Calculated properties

PBEsol gives AlC$_{2}$Ta$_{3}$ MAX phase (-1.5% uniaxial strain along [0001]) a D(E) averaged from about 0.4 eV below to about 0.4 eV above E$_{F}$ of 0.213 states/eV per atom, a strain energy of 3.257 meV/atom and a tension-positive uniaxial stress of -5.130 GPa.
RPBE predicts that PdS2 [Pa-3] (on the lattice of PdSe2) has a D(E) averaged from about 0.4 eV below to about 0.4 eV above E$_{F}$ of 0.626 states/eV per atom.
PBE predicts that BaBiFeO$_{6}$Pb [F$\bar{4}$3m] (no spin) (remark: doubtful) has a D(E) averaged from about 0.4 eV below to about 0.4 eV above E$_{F}$ of 0.856 states/eV per atom.
r2SCAN gives MoN$_{2}$Ti$_{3}$ [C2] a D(E) averaged from about 0.4 eV below to about 0.4 eV above E$_{F}$ of 0.641 states/eV per atom.
r²SCAN+rVV10 predicts that NdGa3 [Pm-3m] (-1.6% biaxial strain in the (001) plane) has a D(E) averaged from about 0.4 eV below to about 0.4 eV above E$_{F}$ of 0.663 states/eV per atom.
optB88-vdW gives MoS$_{8}$SnW$_{2}$ [P3m1] (-2% uniaxial strain along [11-20]) a D(E) averaged from about 0.4 eV below to about 0.4 eV above E$_{F}$ of 0.077 states/eV per atom.
PBEsol+D3(BJ) gives Li2Au3Cl6 [C2/m] (remark: doubtful) a D(E) averaged from about 0.4 eV below to about 0.4 eV above E$_{F}$ of 0.383 states/eV per atom.
PBE gives rock-salt indium(III) nitride [Fm$\bar{3}$m] a D(E) averaged from about 0.4 eV below to about 0.4 eV above E$_{F}$ of 0.028 states/eV per atom.
r2SCAN gives Co$_{2}$In$_{9}$K [P6/mmm] (at 0.5 GPa) a D(E) averaged from about 0.4 eV below to about 0.4 eV above E$_{F}$ of 0.284 states/eV per atom.
LDA gives N$_{6}$Nb$_{4}$VZr [P3m1] a D(E) averaged from about 0.4 eV below to about 0.4 eV above E$_{F}$ of 0.534 states/eV per atom.
r2SCAN gives B$_{3}$CoNi$_{2}$ [Amm2] a D(E) averaged from about 0.4 eV below to about 0.4 eV above E$_{F}$ of 0.362 states/eV per atom.
PBE gives Ba$_{2}$O$_{6}$SnTa [P4/mmm] (+1.5% biaxial strain in the (001) plane) a D(E) averaged from about 0.4 eV below to about 0.4 eV above E$_{F}$ of 0.165 states/eV per atom.
optB88-vdW predicts that ZrIrSi [Pnma] (on the lattice of TaIrSi) has a D(E) averaged from about 0.4 eV below to about 0.4 eV above E$_{F}$ of 0.536 states/eV per atom.
revTPSS predicts that WNb2ReS8 [P-6m2] has a D(E) averaged from about 0.4 eV below to about 0.4 eV above E$_{F}$ of 0.509 states/eV per atom.
r2SCAN gives Mg2NiCd2Zn [F222] (-1% uniaxial strain along [100]) a D(E) averaged from about 0.4 eV below to about 0.4 eV above E$_{F}$ of 0.300 states/eV per atom, a strain energy of 0.343 meV/atom and a tension-positive uniaxial stress of -0.638 GPa.
PBEsol gives ordered Mg$_{0.5}$Hg$_{0.5}$Te [P4/mmm] a D(E) averaged from about 0.4 eV below to about 0.4 eV above E$_{F}$ of 0.335 states/eV per atom.